Calculated properties

Al on Y's site in cubic Y2O3 (Ia-3) (charge 0, on the Y site with 6 O at 2.25 to 2.33 Å) was studied in r2SCAN (remark: such values missed their lab check), where its average change in oxygen 1s binding energy from its perfect-crystal value for 2 atoms 1.8 Å from the defect center (initial-state approximation) equals 0.15 eV, its average change in oxygen 1s binding energy from its perfect-crystal value for 2 atoms 1.9 Å from the defect center (initial-state approximation) equals 0.11 eV and its average change in oxygen 1s binding energy from its perfect-crystal value for 2 atoms 2.8 Å from the defect center (initial-state approximation) equals -0.48 eV.
Within r2SCAN, the complex formed by the Si vacancy and C at the Si position (V_Si–C_Si) in quartz (SiO2) (P3221) (in the q = 0 charge state) (remark: such values missed their lab check) is found to have an O 1s initial-state CLS (binding-energy scale, perfect-crystal reference) of one atom at a distance of 3.4 Å from the defect centre of 0.64 eV, an initial-state O 1s ΔBE referenced to the defect-free host (1 atom, distance to defect center 3.6 Å, algebraic minimum over 2 nonequivalent sites at that distance) of 0.11 eV, an initial-state chemical shift of the oxygen 1s binding energy, referenced to the perfect lattice, for the atom with the higher value of 2 distinct kinds lying 3.6 Å from the centre of the defect of 0.87 eV, an O 1s initial-state CLS (binding-energy scale, perfect-crystal reference) of one atom at a distance of 3.7 Å from the defect centre of 0.08 eV, an O 1s initial-state CLS (binding-energy scale, perfect-crystal reference) of one atom at a distance of 3.8 Å from the defect centre of 0.69 eV and an O 1s initial-state CLS (binding-energy scale, perfect-crystal reference) of one atom at a distance of 3.9 Å from the defect centre of -0.28 eV.
Ge on Zr's site next to interstitial O in monoclinic ZrO2 (P21/c) (charge -2, on the O site with 3 Zr at 2.05 to 2.16 Å) was studied in r2SCAN (remark: such values missed their lab check), where its O 1s initial-state CLS (binding-energy scale, perfect-crystal reference) of one atom at a distance of 1.3 Å from the defect centre equals -1.14 eV, its O 1s initial-state CLS (binding-energy scale, perfect-crystal reference) of one atom at a distance of 1.6 Å from the defect centre equals -1.14 eV, its O 1s initial-state CLS (binding-energy scale, perfect-crystal reference) of one atom at a distance of 2.0 Å from the defect centre equals 0.28 eV, its O 1s initial-state CLS (binding-energy scale, perfect-crystal reference) of one atom at a distance of 2.1 Å from the defect centre equals 0.33 eV, its O 1s initial-state CLS (binding-energy scale, perfect-crystal reference) of one atom at a distance of 2.7 Å from the defect centre equals 0.16 eV and its O 1s initial-state CLS (binding-energy scale, perfect-crystal reference) of one atom at a distance of 2.9 Å from the defect centre equals -0.61 eV.
Within r2SCAN, the complex formed by the O vacancy and Sn at the Hf position (V_O–Sn_Hf) in monoclinic HfO2 (P21/c) (charge state 0, at the O site coordinated by 3 Hf at 2.04–2.14 Å) (remark: such values missed their lab check) is found to have an O 1s initial-state CLS (binding-energy scale, perfect-crystal reference) of one atom at a distance of 4.9 Å from the defect centre of 0.37 eV.
Within r2SCAN, a H interstitial (H_i) in alpha-quartz GeO2 (P3121) (in the q = +1 charge state) (remark: such values missed their lab check) is found to have an O 1s initial-state CLS (binding-energy scale, perfect-crystal reference) of one atom at a distance of 1.0 Å from the defect centre of 2.78 eV, an O 1s initial-state CLS (binding-energy scale, perfect-crystal reference) of one atom at a distance of 2.0 Å from the defect centre of 0.98 eV, an average change in germanium 2p binding energy from its perfect-crystal value for 2 atoms 2.4 Å from the defect center (initial-state approximation) of 1.31 eV, an O 1s initial-state CLS (binding-energy scale, perfect-crystal reference) of one atom at a distance of 2.6 Å from the defect centre of 0.89 eV, an O 1s initial-state CLS (binding-energy scale, perfect-crystal reference) of one atom at a distance of 2.7 Å from the defect centre of 0.92 eV and an O 1s initial-state CLS (binding-energy scale, perfect-crystal reference) of one atom at a distance of 2.8 Å from the defect centre of 0.61 eV.
Ge at the Zn position (Ge_Zn) in B4 ZnO (in the q = +2 charge state) was studied in r2SCAN (remark: such values missed their lab check), where its average change in oxygen 1s binding energy from its perfect-crystal value for 4 atoms 1.8 Å from the defect center (initial-state approximation) equals 2.00 eV and its O 1s initial-state CLS (binding-energy scale, perfect-crystal reference) of one atom at a distance of 3.2 Å from the defect centre equals 0.90 eV.
P at the In position (P_In) in bixbyite In2O3 (charge state +2, at the In site coordinated by 6 O at 2.13–2.23 Å) was studied in r2SCAN (remark: such values missed their lab check), where its mean O 1s BE shift vs. defect-free bulk in the initial-state approximation (2 atoms 1.6 Å from the defect centre, lower-valued of 2 groups at this distance) equals 1.16 eV, its initial-state ΔE_B(O 1s) w.r.t. perfect crystal (avg. of 2 atoms at r = 1.6 Å from defect center, higher-valued of 2 site types at this r) equals 1.64 eV, its average change in oxygen 1s binding energy from its perfect-crystal value for 2 atoms 2.8 Å from the defect center (initial-state approximation) equals 0.01 eV and its average change in oxygen 1s binding energy from its perfect-crystal value for 2 atoms 4.3 Å from the defect center (initial-state approximation) equals 0.94 eV.
Vanadium (V, which isn't a vacancy) on Al's site in α-Al2O3 (R-3c) (charge +2) was studied in r2SCAN (remark: such values missed their lab check), where its average change in oxygen 1s binding energy from its perfect-crystal value for 3 atoms 1.8 Å from the defect center (initial-state approximation) equals 2.44 eV, its average change in oxygen 1s binding energy from its perfect-crystal value for 3 atoms 2.0 Å from the defect center (initial-state approximation) equals 1.48 eV and its average change in oxygen 1s binding energy from its perfect-crystal value for 3 atoms 3.2 Å from the defect center (initial-state approximation) equals 0.87 eV.
Within r2SCAN, Mg on Zn's site next to a vacancy of Ga in InGaZnO4 (P2/m) (Ga and Zn ordered in rows, charge -3) (remark: such values missed their lab check) is found to have an O 1s initial-state CLS (binding-energy scale, perfect-crystal reference) of one atom at a distance of 1.4 Å from the defect centre of -2.37 eV, an O 1s initial-state CLS (binding-energy scale, perfect-crystal reference) of one atom at a distance of 1.8 Å from the defect centre of -1.82 eV, an initial-state O 1s ΔBE referenced to the defect-free host (1 atom, distance to defect center 2.8 Å, algebraic minimum over 2 nonequivalent sites at that distance) of -2.10 eV, an initial-state chemical shift of the oxygen 1s binding energy, referenced to the perfect lattice, for the atom with the higher value of 2 distinct kinds lying 2.8 Å from the centre of the defect of -1.58 eV, an initial-state O 1s ΔBE referenced to the defect-free host (1 atom, distance to defect center 2.9 Å, algebraic minimum over 2 nonequivalent sites at that distance) of -2.12 eV and an initial-state chemical shift of the oxygen 1s binding energy, referenced to the perfect lattice, for the atom with the higher value of 2 distinct kinds lying 2.9 Å from the centre of the defect of -1.30 eV.
Within r2SCAN, F on O's site next to a vacancy of O in β-Ga2O3 (C2/m) (charge +1, on the O site with 3 Ga at 1.84 to 1.94 Å) (remark: such values missed their lab check) is found to have a mean initial-state O 1s binding energy shift from the pristine crystal for 2 atoms at 3.7 Å from the defect centre, 2nd highest in value of 4 inequivalent sets there of 0.53 eV, an initial-state O 1s BE shift vs. pristine bulk (one atom at 3.7 Å from the defect center, highest-valued of 4 distinct environments there) of 0.58 eV and an O 1s initial-state CLS (binding-energy scale, perfect-crystal reference) of one atom at a distance of 4.3 Å from the defect centre of 0.37 eV.
Interstitial H in Si2N2O (Cmc21) (charge -1) was studied in r2SCAN (remark: such values missed their lab check), where its O 1s initial-state CLS (binding-energy scale, perfect-crystal reference) of one atom at a distance of 2.2 Å from the defect centre equals -1.37 eV, its mean N 1s BE shift vs. defect-free bulk in the initial-state approximation (2 atoms 2.4 Å from the defect centre, lower-valued of 2 groups at this distance) equals -1.14 eV, its initial-state chemical shift of the nitrogen 1s binding energy, referenced to the perfect lattice, for the atom with the higher value of 2 distinct kinds lying 2.4 Å from the centre of the defect equals -0.69 eV, its O 1s initial-state CLS (binding-energy scale, perfect-crystal reference) of one atom at a distance of 2.6 Å from the defect centre equals -0.53 eV, its N 1s initial-state CLS (binding-energy scale, perfect-crystal reference) of one atom at a distance of 3.1 Å from the defect centre equals -0.55 eV and its N 1s initial-state CLS (binding-energy scale, perfect-crystal reference) of one atom at a distance of 3.3 Å from the defect centre equals -0.36 eV.
The complex formed by a H interstitial and the Ti vacancy (H_i–V_Ti) in anatase TiO2 (in the q = -3 charge state) was studied in r2SCAN (remark: such values missed their lab check), where its O 1s initial-state CLS (binding-energy scale, perfect-crystal reference) of one atom at a distance of 1.4 Å from the defect centre equals -0.04 eV, its O 1s initial-state CLS (binding-energy scale, perfect-crystal reference) of one atom at a distance of 1.7 Å from the defect centre equals -0.49 eV, its initial-state O 1s core-level binding energy shift relative to pristine bulk for an atom 2.4 Å from the defect center (3rd highest value among 3 inequivalent site types at that distance) equals -0.72 eV, its initial-state O 1s core-level shift (ΔBE) from pristine bulk for one atom in the shell 2.4 Å from the defect center, ranked 2nd of the shell's 3 site classes by decreasing value equals -0.61 eV, its initial-state O 1s BE shift vs. pristine bulk (one atom at 2.4 Å from the defect center, highest-valued of 3 distinct environments there) equals -0.54 eV and its O 1s initial-state CLS (binding-energy scale, perfect-crystal reference) of one atom at a distance of 2.6 Å from the defect centre equals -0.51 eV.
The complex formed by Sb at the Sn position and N at the O position (Sb_Sn–N_O) in rutile SnO2 (in the q = 0 charge state) was studied in r2SCAN (remark: such values missed their lab check), where its O 1s initial-state CLS (binding-energy scale, perfect-crystal reference) of one atom at a distance of 2.1 Å from the defect centre equals 0.10 eV, its average change in oxygen 1s binding energy from its perfect-crystal value for 2 atoms 2.3 Å from the defect center (initial-state approximation) equals 0.23 eV, its O 1s initial-state CLS (binding-energy scale, perfect-crystal reference) of one atom at a distance of 2.4 Å from the defect centre equals 0.37 eV, its O 1s initial-state CLS (binding-energy scale, perfect-crystal reference) of one atom at a distance of 3.0 Å from the defect centre equals 0.41 eV, its average change in oxygen 1s binding energy from its perfect-crystal value for 2 atoms 3.2 Å from the defect center (initial-state approximation) equals -0.14 eV and its average change in oxygen 1s binding energy from its perfect-crystal value for 2 atoms 3.3 Å from the defect center (initial-state approximation) equals -0.09 eV.
Within r2SCAN, a vacancy of O next to a vacancy of O in HfZrO4 (Pc) (polar orthorhombic phase, Hf and Zr in alternate (001) planes, charge 0, on the O site with 2 Hf at 2.12 to 2.24 Å and 2 Zr at 2.15 to 2.26 Å) (remark: such values missed their lab check) is found to have an O 1s initial-state CLS (binding-energy scale, perfect-crystal reference) of one atom at a distance of 3.5 Å from the defect centre of 0.09 eV and an average change in oxygen 1s binding energy from its perfect-crystal value for 3 atoms 3.9 Å from the defect center (initial-state approximation) of 0.07 eV.